Simulation summary

Si(100) slab with I surface coverage of 1.7 atoms per square nanometre, built from the bare p(2×2) surface with buckled dimers, reaction HI(g) → I(surface) + 1/2 H2(g), 1.18 nm^2 surface supercell / r2SCAN+rVV10 (remark: this method missed its lab check on metals) / mean reaction energy between zero coverage and this coverage -1.99 eV
reconstructed bare β-Si3N4(0001) after substitution of Br for N (0.7 N sites per nm², 3 Br per site), reaction N(surface) + 3 HBr(g) → 3 Br(surface) + NH3(g), 1.50 nm^2 surface supercell / r2SCAN+rVV10 (remark: not checked against measurements; a rebuilt layer, which a real surface needn't reach; its edge-sharing tetrahedra may be unusually reactive) / mean reaction energy between zero coverage and this coverage -6.45 eV
GaN(0001) having three Ga–OH and one Ga–H2O per four top-layer Ga atoms, with 5.7 Ga–OH per nm² then converted to Ga–Br, reaction OH(surface) + HBr(g) → Br(surface) + H2O(g), 1.05 nm^2 surface supercell / rev-vdW-DF2//r2SCAN+rVV10 (remark: not checked against measurements; a rebuilt layer, which a real surface needn't reach; the polar slab has an unscreened field; the starting surface has a lower form) / mean reaction energy between zero coverage and this coverage -0.57 eV / mean energy of reaction for raising the coverage from 2.9 per nm² to this value -0.52 eV
initially bare α-Al2O3(1-102), after replacing 0.8 O per nm² by S, reaction O(surface) + 1/2 S2(g) → S(surface) + 1/2 O2(g), 1.22 nm^2 surface supercell / rev-vdW-DF2//r2SCAN+rVV10 (remark: not checked against measurements) / mean reaction energy between zero coverage and this coverage 2.27 eV
Ge(111) with a full H monolayer, one per outermost Ge, plus 2.4 adsorbed O per nm², reaction H2O(g) → O(surface) + H2(g), 1.25 nm^2 surface supercell / r2SCAN+rVV10 (remark: this method missed its lab check on metals) / mean reaction energy between zero coverage and this coverage -0.09 eV